* Cl substituting for Cu at the coincidence interface of Al-terminated θ-CuAl2(001) with Ti(0001), most stable site, one solute atom per 1.08 nm², matched at 3:15 surface cells, rotated by 15°, Ti strained by 0.1% and -3.6%: r²SCAN (remark: an idealized interface, with no sites tried inside the Ti; the partner has distorted; the host has moments that may be an artifact; the interface was relaxed in a higher electronic state) distance from the Cl solute to the nearest Ti atom 2.34 Å, distance from the Cl solute to the nearest Al atom 2.71 Å, local magnetic moment of the Cl solute from Hirshfeld analysis 0.00 Bohr magnetons, Voronoi volume of the Cl solute 18.9 Å³
* Cl substituting for Ti at the metastable form of the coincidence interface of C54 TiSi2(001) with N-terminated TiN(111), most stable site, one solute atom per 1.38 nm², matched at 7:19 surface cells, rotated by 4.2°, TiN strained by -3.1% and -3.6%, with a the shortest axis and c the longest: r²SCAN (remark: an idealized interface, with no sites tried inside the TiN; the clean interface may be only metastable) distance from the Cl solute to the nearest Ti atom 2.35 Å, distance from the Cl solute to the nearest Si atom 2.63 Å, distance from the Cl solute to the nearest N atom 2.89 Å, net Bader charge of the Cl solute -0.74 e, Voronoi volume of the Cl solute 18.1 Å³